Calculated properties

- BaCaPb (P4/nmm): PBEsol K0 27 GPa
- LiGaS2 (I-42d): PET-MAD-S 1.6+D3(BJ) (machine-learned potential) K0 49 GPa
- Mo (Fm-3m): EAM (force field) (remark: doubtful: the cell is unstable against strain in DFT) K0 134 GPa; vs measured: Mo (bcc, Im-3m): bulk modulus 272.5 GPa
- Co2Rh5Pt (I4/mmm): PET-OMat-S (machine-learned potential) K0 200 GPa
- Cd4Pd2GaAl (P-6m2): PET-OMat-S (machine-learned potential) K0 85 GPa
- Hf2Sn2C3O (R-3m), at 15 GPa: r2SCAN K0 246 GPa
- Fr2ZrH6 (P-3m1): HSE06 K0 11 GPa
- In2MoO6 (I-42m): r2SCAN K0 152 GPa
- Ga2Ge2O7 (C2/c): MACE-MPA-0 (machine-learned potential) K0 89 GPa
- AgGaGeSe4 (I-4): vdW-DF-C09 K0 40 GPa
- Ca3SbBrCl2 (P4/mmm): PBEsol K0 35 GPa
- CsCaBiBr6 (P-31c): PET-OMAD-S (machine-learned potential) K0 7 GPa